Calculations on Nb2W2CN2 (space group #5) (Imm2 atomic arrangement) with r2SCAN yield a length of lattice vector a of 6.117 angstrom, a lattice parameter b of 8.665 angstrom, a unit-cell parameter c of 4.305 angstrom, a density of 12.16 g/cc and an average distance from each atom to its closest neighbor of 2.149 angstrom.
With r²SCAN+D3(BJ), we obtain for NiS2 (space group #186) (ε_[11-20] = -2.4%, uniaxial) a length of lattice vector a of 3.322 angstrom, a unit-cell parameter c of 10.20 angstrom, a density of 4.253 g/cc, an average distance from each atom to its closest neighbor of 2.233 angstrom, a distance from sulfur to the closest atom in its first coordination shell of 2.232 angstrom and a largest S–ligand distance in the first coordination shell of 2.250 angstrom. When unstrained NiS2 (vaesite, Pa-3) is measured, the density is 4.46 g/cm³ (Ni-saturated phase, X-ray lattice data).